Calculated properties

Q: What does HSE06 give for triclinic Hf$_2$Sn$_4$Ta$_2$O$_{13}$ (space group P1)?
A: The calculated minimum vertical gap between the valence and conduction bands is 2.62 eV and the calculated band-gap energy (incl. SOC) is 2.22 eV.

Q: What does HSE06 give for rhombohedral La$_2$CuAlO$_6$ (space group R$\bar{3}$)?
A: The calculated minimum vertical gap between the valence and conduction bands is 2.46 eV.